Calculations on a neutral In vacancy in chalcopyrite LiInTe2 [I-42d] (32-atom cell) with DFT-LDA (remark: doubtful: the moment doesn't fit the electron count, so bands are partly filled on this k-mesh) yield a total spin moment per cell of 0.747 Bohr magnetons and a largest atomic spin magnetic moment of 0.072 Bohr magnetons.

With revPBE, we obtain for a neutral Sb vacancy (VSb) in rhombohedral B2AsSb [#160] (28-atom host supercell) a total spin moment per cell of 1 Bohr magnetons and a largest atomic spin magnetic moment of 0.131 Bohr magnetons.